With DFT (r2SCAN), we obtain for orthorhombic OsRuRe14 (Amm2, No. 38) a depth of absorption at 30.4 nm by TDDFT of 37.1 nm, a depth of absorption at 58.4 nm by TDDFT of 3.9 nm, a reflectance at 30.4 nm by TDDFT of 0.29 % and a reflectance at 58.4 nm by TDDFT of 49.6 %. Calculations on MoRuB4 (P-6m2) with DFT (r2SCAN) yield a depth of absorption at 30.4 nm by TDDFT of 16.8 nm, a depth of absorption at 58.4 nm by TDDFT of 5.9 nm, a reflectance at 30.4 nm by TDDFT of 0.92 % and a reflectance at 58.4 nm by TDDFT of 42.0 %. Calculations on hexagonal W5B4C3 (P-6m2, No. 187) with DFT (r2SCAN) yield a depth of absorption at 30.4 nm by TDDFT of 18.9 nm, a depth of absorption at 58.4 nm by TDDFT of 5.3 nm, a reflectance at 30.4 nm by TDDFT of 0.54 % and a reflectance at 58.4 nm by TDDFT of 43.6 %. Calculations on trigonal Al2LaSi2 (P-3m1, No. 164) with DFT (r2SCAN) yield a depth of absorption at 30.4 nm by TDDFT of 109.2 nm, a depth of absorption at 58.4 nm by TDDFT of 29.2 nm, a reflectance at 30.4 nm by TDDFT of 0.38 % and a reflectance at 58.4 nm by TDDFT of 1.7 %. With DFT (r2SCAN), we obtain for hexagonal AlS (P63/mmc, No. 194) a depth of absorption at 30.4 nm by TDDFT of 447.3 nm, a depth of absorption at 58.4 nm by TDDFT of 29.6 nm, a reflectance at 30.4 nm by TDDFT of 0.17 % and a reflectance at 58.4 nm by TDDFT of 5.7 %.